DFT results

formula, case, functional, remark, adsorption energy (negative if bound) [eV]
N2O on Ru(0001) with 3.1 Me-amd nm⁻² preadsorbed, "1.59 nm² cell, Me-amd: N,N'-dimethylacetamidinate", rev-vdW-DF2, this method missed its lab check on clean surfaces, -1.23